DFT results

| Crystal | Symmetry | Method | Remark | Lowest ω_opt(Γ) (< 0 if imaginary) [cm^-1] |
|---|---|---|---|---|
| ordered In1.5Al0.5O3 | No. 187 | SevenNet-0 (machine-learned potential) | - | 70.33 |
| CoAuCu4Sn6 | No. 164 | r²SCAN | - | 45.94 |
| MgInBi | F-43m | SG4 | - | 67.76 |
| VMn2As | No. 225 | r²SCAN | - | 203.0 |
| La5As4S | No. 139 | GGA-PBEsol | - | 43.07 |
| MgGa5 | No. 12 | GGA-PBEsol | - | 58.94 |
| Y2Sc2Ge2N | I4/mmm | GGA-PBEsol | - | 105.8 |
| LaIrSbO6 | No. 149 | GGA-PBEsol | - | 117.2 |
| Ta4SnC2As | No. 187 | PET-MAD-S 1.6 (machine-learned potential) | - | 60.56 |
| Pd7Au3 | C2/m | EAM (force field) | - | 55.79 |
| CaMnOS | No. 36 | GGA-PBEsol | not the ground state | 76.28 |
| TlInF3 | No. 12 | GGA-PBEsol | - | 38.47 |
| CoTeI | No. 12 | LDA+U | - | 77.90 |
| NiCu3Al | No. 160 | SevenNet-l3i5 (machine-learned potential) | - | 68.91 |
| AgSn2Bi | No. 11 | PET-OMAD-S (machine-learned potential) | - | 26.83 |
| Pd4P | No. 88 | GGA-PBEsol | - | 81.46 |
| Hf2CoSn | No. 11 | GGA-PBEsol | - | 60.79 |
| CuZnAs | F-43m | GGA-PBEsol | - | 131.6 |
| LaCuNiGe2 | P4/nmm | MACE-MPA-0 (machine-learned potential) | - | 61.99 |
| K3NbO2S2 | Fmm2 | MACE-MPA-0 (machine-learned potential) | - | -29.89 |
| Zr3Ir2RhAl3 | No. 189 | GGA-PBEsol | - | 108.5 |
| YbHg2 | No. 191 | GGA-PBEsol | - | 46.43 |
| Ni5AsTe2 | No. 139 | rVV10 | - | 68.62 |
| TaTe2Br2 | No. 12 | GGA-PBEsol | - | 67.91 |